DFT results

Compound & Space group & Functional & Volume [Å³ per atom] \\
\hline
Na$_{2}$PuSnS$_{4}$ & #10 & DFT (r2SCAN) & 23.1 \\
ScAu$_{4}$Zn$_{2}$Al & #166 & DFT (r2SCAN) & 16.8 \\
Ca$_{2}$AgGe$_{2}$ & #127 & DFT (r2SCAN) & 23.0 \\
Ba$_{2}$AuSn & #123 & DFT (r2SCAN) & 34.7 \\
C$_{15}$H$_{12}$S$_{4}$ & #18 & r2SCAN+rVV10 & 11.0 \\
Ca3Ni8Pt & R-3m & DFT (r2SCAN) & 14.6 \\
NiRh4Ir4 & I4/mmm & DFT (r2SCAN) & 13.6 \\
Ni$_{5}$CuZn$_{2}$ & #55 & DFT (r2SCAN) & 11.1 \\